1. MgZnSSe (space group Pm), I_{Se} (site 4 of 4), 1 in 8: AM05 (remark: doubtful: the run may have ended in a false, metastable or unconverged electronic or spin state) net magnetic moment of the simulation cell (spin only) 0.000 Bohr magnetons, largest atomic spin magnetic moment 0.000 Bohr magnetons
2. Hf₂Co₁₂P₇ (space group P6̄), Va_{P}⁰ (site 1 of 3), 42-atom cell: PBEsol density of electronic states g(E) within roughly 0.4 eV on either side of the Fermi level 0.736 states/eV per atom, spin polarisation near the Fermi level -6.07 %, net magnetic moment of the simulation cell (spin only) 11.48 Bohr magnetons, largest atomic spin magnetic moment 0.874 Bohr magnetons
3. Y₄PdZn₂Al, thin (101̄0)-oriented layer, about 7 Å thick ({211} on the underlying cubic axes): HSE06 density of electronic states g(E) within roughly 0.2 eV on either side of the Fermi level 0.671 states/eV per atom
4. BaIrRhB2 (space group I-4m2), P substituting for B, 1 in 10: r²SCAN+SOC density of electronic states g(E) within roughly 0.4 eV on either side of the Fermi level 0.278 states/eV per atom
5. LaNiCuGa (space group R3m), Au_{Ni}, 1 in 8: r2SCAN substitution energy -0.24 eV
6. NiAu4 (space group I4/m), (101) surface, 10.0 Å film: r2SCAN computed band-gap energy 0.00 eV
7. PbSnSeTe (space group R3̄m), P_{Te} (next to 6 Sn), 1 in 8: HSE06 (remark: doubtful: it includes the strain energy of another functional's geometry) substitution energy 1.35 eV
8. HfTiAsP (112̄0) surface (space group P3̄m1), 9.0 Å film: HSE06 (remark: doubtful: it includes the strain energy of another functional's geometry) surface energy γ 1.79 J/m²
9. B1 indium(III) arsenide, Re_{In}, 1 in 16: r2SCAN (remark: doubtful) density of electronic states g(E) within roughly 0.4 eV on either side of the Fermi level 0.424 states/eV per atom
10. Sr₂ZnNAs (100) surface (space group P2₁/m), 19.5 Å film: TM computed band-gap energy 0.51 eV
11. V₃Pd₄ (space group P6/mmm), Pd_{V}⁰, 28-atom cell, Pd-rich: r²SCAN+SOC (remark: doubtful: it includes the strain energy of another functional's geometry) defect formation enthalpy ΔHf -0.11 eV
12. Nb₃W₃PtAl (space group R3): PBEsol formation energy from the elements -0.17 eV per atom